Simulation summary

Within DFT-r2SCAN, Cu3ZnScTe4 (P-43m) is found to have a shear modulus μ of 25 GPa and a Young's modulus of 65 GPa.

NiMn₂N₃ (Immm, orthorhombic) was studied in DFT-r2SCAN, where its shear modulus μ equals 135 GPa and its Young's modulus equals 340 GPa.

Within DFT-r2SCAN, Cu₂ZnGaSi₂P₃S₃ (P3₁, trigonal) is found to have a shear modulus μ of 50 GPa and a Young's modulus of 126 GPa.

Al₂GeSe (I4̄2d, tetragonal) was studied in r²SCAN+rVV10, where its shear modulus μ equals 35 GPa and its Young's modulus equals 90 GPa.

Ga2Al3SeI9 (R-3) was studied in DFT-r2SCAN, where its shear modulus μ equals 2 GPa and its Young's modulus equals 7 GPa.

Within DFT-r2SCAN, Au2InSb (P-6m2) is found to have a shear modulus μ of 24 GPa and a Young's modulus of 66 GPa.

Cd₇In₆Si₄As₁₆ (I4̄3m, cubic) was studied in r²SCAN+rVV10, where its shear modulus μ equals 27 GPa and its Young's modulus equals 70 GPa.

Within DFT-r2SCAN, Mn₂Fe₂Al₂Si₅ (P4̄c2, tetragonal) is found to have a shear modulus μ of 122 GPa and a Young's modulus of 284 GPa.

ScTaO₄ (P2₁/c, monoclinic) was studied in DFT-r2SCAN, where its shear modulus μ equals 107 GPa and its Young's modulus equals 275 GPa.

Within DFT-PBEsol, CsBa5Ta4Nb2O18 (Pmmm) is found to have a shear modulus μ of 105 GPa and a Young's modulus of 267 GPa.

Within r²SCAN+rVV10, Ga7Te10 (R32) is found to have a shear modulus μ of 18 GPa and a Young's modulus of 43 GPa.

Within DFT-r2SCAN, AgBe3AlO5 (R3m) is found to have a shear modulus μ of 97 GPa and a Young's modulus of 252 GPa.